Within rev-vdW-DF2, the reaction Ru(tmm)(CO)* → Ru(tmm)* + CO* on Ru(10-11) (tmm: trimethylenemethane) is found to have a Ru-C distance in the transition state (breaking bond) of 2.28 Å, a magnitude of the transition state's imaginary frequency (rigid slab) of 68 cm-1, a net Bader charge on the adsorbate in the transition state of -0.65 e and a zero-point correction to the forward barrier of 0.00 eV.